{"compound": "reaction Rh(CH2CHCHCH2)(Cp)* → Rh(CH2CHCHCH2)* + (Cp)* on Rh(111)", "method": "rev-vdW-DF2", "remark": "this method missed its lab check; an adsorbate's ring lies on the surface, and has nearly left its metal; the saddle has no imaginary mode on a rigid slab", "ETS − EIS, with the adsorbed reactant as initial state [eV]": 0.00}
{"compound": "amorphous AlF3", "system": "reaction Al* + NH3(g) → Al(NH3)* at a top Al atom (originally bonded to 5 F), 1.39 nm² cell", "method": "r2SCAN+rVV10", "remark": "not checked against measurements; a state may be metastable; one site of one small amorphous model", "reaction energy of the ligand uptake step [eV]": -1.33}
{"compound": "(111)-oriented silicon with its outermost atoms capped 1:1 by CH3", "system": "F atom (in CF2; bonded to C; one of 2 alike) of reacted CF2 (turned into C2H3F2 (with CH3 from the slab, on Si)), adsorbate coverage of 0.87 per nm²", "method": "HSE06 ΔSCF on r2SCAN+rVV10 geometries", "remark": "not checked against measurements; other products may be lower", "chemical shift ΔEb of the fluorine 1s binding energy relative to fluorine bonded to carbon in CF2 vapour [eV]": -5.00}
{"compound": "the reactant complex of the gas-phase ligand exchange InH2Cl + AlH3 → InH3 + AlH2Cl", "system": "singlet", "method": "PBE0-D3(BJ)//ωB97X-D3(BJ)", "remark": "not checked against measurements", "enthalpy change from the free reactants at 298 K [kJ mol⁻¹]": -101.8}
{"compound": "cubic rocksalt (B1) AlN with magnesium and germanium substituting 8.33% and 8.33% of the cations, respectively", "system": "σ = 0, single SQS configuration, Al40Mg4Ge4N48", "method": "r2SCAN+rVV10", "effective coordination number (ECN) of N": 5.9, "average first-shell bond length of N [angstrom]": 2.029}
{"compound": "anatase TiO2", "space_group": "I41/amd", "system": "Al on Ti's site next to F on O's site, charge +1, spin 1/2, about C1 symmetry, nucleus: F with 1 Al at 1.90 Å and 2 Ti at 2.12 to 2.29 Å, part of the defect, 2.6 Å from the atom with the most spin", "method": "HSE06", "remark": "a lower, rearranged state exists; in a test radical the isotropic part was over 25% off the all-electron value", "¹⁹F principal hyperfine coupling constant (smallest in magnitude) [MHz]": 2.61, "principal value of A(¹⁹F) with the second-largest magnitude [MHz]": 2.91, "largest-magnitude principal value of the ¹⁹F hyperfine tensor [MHz]": 72.1, "core-polarization contribution to the isotropic ¹⁹F hyperfine constant [MHz]": -14.0}
{"compound": "V_As near the interface of coherently strained Al0.25Ga0.75As on GaAs(001)", "system": "d = 0.7 Å from interface 1 into GaAs, NN: 4 Ga", "method": "TASK", "remark": "one site in one model; the same calculation in HSE06 missed its lab check", "U_eff (q = +2) [eV]": -0.34, "U_eff (q = +1) [eV]": 1.07, "U_eff (q = 0) [eV]": -0.10}
{"compound": "wurtzite GaN with Lu on 33.3% of the cation sites", "system": "(0001) film at +1% biaxial strain, one quasi-random Ga32Lu16N48 cell, lowest unconstrained path found for polarization reversal in 48 formula units", "method": "HSE06 on r2SCAN+rVV10 geometries", "calculated band-gap energy (at the transition state) [eV]": 2.79}